Simulation summary

Cl2 O1 Ru1 (Immm, #71), 2D slab, 3 layers by PBE+D3(BJ) → near-Fermi-level density of states (DOS, window half-width ≈ 0.2 eV) 0.253 states/eV per atom
N1 Nb1 Ta1 (P3m1, #156) by r²SCAN → near-Fermi-level density of states (DOS, window half-width ≈ 0.2 eV) 0.369 states/eV per atom, average Fermi velocity 6.687 10⁵ m/s
Ga2 Li1 Ru1 (110) (Fm-3m, #225), 8.6 Å film by PBEsol → near-Fermi-level density of states (DOS, window half-width ≈ 0.2 eV) 0.390 states/eV per atom
C1 Ge4 Si3 (11-20) (P3m1, #156), 5.7 Å film by PW91 → near-Fermi-level density of states (DOS, window half-width ≈ 0.2 eV) 0.253 states/eV per atom
S4 Ta1 Zr1 (P2/m, #10) by PBE+D3(BJ) → near-Fermi-level density of states (DOS, window half-width ≈ 0.2 eV) 0.341 states/eV per atom
Ge1 Pd1 Pt1 Si1 (Pmn21, #31) by rev-vdW-DF2 → near-Fermi-level density of states (DOS, window half-width ≈ 0.2 eV) 0.257 states/eV per atom
Mo1 Ta1 W1 (11-20) (P3m1, #156), 11.3 Å film by PBEsol → near-Fermi-level density of states (DOS, window half-width ≈ 0.2 eV) 0.664 states/eV per atom
Mg1 Ti1 (110) (Pm-3m, #221), 7.1 Å film by r²SCAN → near-Fermi-level density of states (DOS, window half-width ≈ 0.2 eV) 1.604 states/eV per atom
Co2 Pd1 (10-10) (P-3m1, #164), 11.4 Å film by PBE → near-Fermi-level density of states (DOS, window half-width ≈ 0.2 eV) 1.093 states/eV per atom, spin polarization around the Fermi energy -74.26 %, largest atomic spin magnetic moment 1.963 μ_B
rock-salt MnO (Fm-3m), (110) surface, 9.4 Å film by PBE (remark: not the ground state) → near-Fermi-level density of states (DOS, window half-width ≈ 0.2 eV) 0.576 states/eV per atom, spin polarization around the Fermi energy 19.41 %, largest atomic spin magnetic moment 4.355 μ_B
IrIn2 (Fddd), (010) surface, 10.0 Å film by PBE → near-Fermi-level density of states (DOS, window half-width ≈ 0.2 eV) 0.582 states/eV per atom
CoNi2Al3 (P-3m1), (10-10) surface, 10.5 Å film by PBEsol → near-Fermi-level density of states (DOS, window half-width ≈ 0.2 eV) 0.648 states/eV per atom
Cu1 Ta1 (R-3m, #166) by WC → near-Fermi-level density of states (DOS, window half-width ≈ 0.2 eV) 0.756 states/eV per atom, average Fermi velocity 5.476 10⁵ m/s
Ta1 W2 (10-10) (P-3m1, #164), 11.8 Å film by revPBE → near-Fermi-level density of states (DOS, window half-width ≈ 0.2 eV) 0.670 states/eV per atom
Nb1 S4 Sn1 (C2/m, #12) by PBE+D3(BJ) → near-Fermi-level density of states (DOS, window half-width ≈ 0.2 eV) 0.413 states/eV per atom
Mo1 Nb1 (Cmmm, #65) by PBE → near-Fermi-level density of states (DOS, window half-width ≈ 0.2 eV) 0.633 states/eV per atom, average Fermi velocity 7.431 10⁵ m/s
B2 RuTi (110) (Pm-3m, #221), 8.7 Å film by PBE → near-Fermi-level density of states (DOS, window half-width ≈ 0.2 eV) 0.741 states/eV per atom
Nb1 O4 W1 (010) (Cmmm, #65), 3.5 Å film by PBEsol → near-Fermi-level density of states (DOS, window half-width ≈ 0.2 eV) 0.533 states/eV per atom
N2 Ta1 W1 (11-20) (P-6m2, #187), 5.8 Å film by LDA → near-Fermi-level density of states (DOS, window half-width ≈ 0.2 eV) 0.607 states/eV per atom
HfZrH4 (C2/m) by r2SCAN+rVV10 → near-Fermi-level density of states (DOS, window half-width ≈ 0.2 eV) 0.178 states/eV per atom
S2 Se1 Te1 Zr2 (Pm, #6), 2D slab, 2 layers by PBE+D3(BJ) (remark: doubtful) → near-Fermi-level density of states (DOS, window half-width ≈ 0.2 eV) 0.129 states/eV per atom
tellurium (Te), film with its surfaces parallel to the (10-11) planes, about 15 Å thick, with Se for the outermost Te by WC → near-Fermi-level density of states (DOS, window half-width ≈ 0.2 eV) 0.467 states/eV per atom
Ni1 Pd1 (100) (C2/m, #12), 17.4 Å film by PBE → near-Fermi-level density of states (DOS, window half-width ≈ 0.2 eV) 1.627 states/eV per atom, spin polarization around the Fermi energy -80.37 %, largest atomic spin magnetic moment 0.927 μ_B
Pt2Mo-type VNi2 (001), 11.3 Å film by PBEsol → near-Fermi-level density of states (DOS, window half-width ≈ 0.2 eV) 1.192 states/eV per atom
Pd1 Pt1 Si1 (I-4m2, #119) by vdW-DF-cx → near-Fermi-level density of states (DOS, window half-width ≈ 0.2 eV) 0.445 states/eV per atom, average Fermi velocity 6.806 10⁵ m/s
Al3 Au1 Co1 (11-20) (P3m1, #156), 8.2 Å film by PBE → near-Fermi-level density of states (DOS, window half-width ≈ 0.2 eV) 0.410 states/eV per atom
B2 CoTi (110), 4.2 Å film by r²SCAN (remark: doubtful) → near-Fermi-level density of states (DOS, window half-width ≈ 0.2 eV) 0.722 states/eV per atom, largest atomic spin magnetic moment 1.000 μ_B
B2 Hf1 V1 (100) (Pmn21, #31), 9.2 Å film by r2SCAN+SOC → near-Fermi-level density of states (DOS, window half-width ≈ 0.2 eV) 0.519 states/eV per atom
Heusler MnNi2Sb (Fm-3m, #225) by PBE → near-Fermi-level density of states (DOS, window half-width ≈ 0.2 eV) 0.540 states/eV per atom, average Fermi velocity 4.609 10⁵ m/s, spin polarization around the Fermi energy -9.58 %, largest atomic spin magnetic moment 3.473 μ_B
Ge2 Ni1 Zr1 (100) (Pmn21, #31), 5.9 Å film by RPBE → near-Fermi-level density of states (DOS, window half-width ≈ 0.2 eV) 0.575 states/eV per atom
C1 Si4 (110) (C2/m, #12), 9.5 Å film by PBE → near-Fermi-level density of states (DOS, window half-width ≈ 0.2 eV) 0.256 states/eV per atom
Pd1 Pt1 Sb1 Sn1 (P3m1, #156) by PBEsol → near-Fermi-level density of states (DOS, window half-width ≈ 0.2 eV) 0.432 states/eV per atom, average Fermi velocity 7.190 10⁵ m/s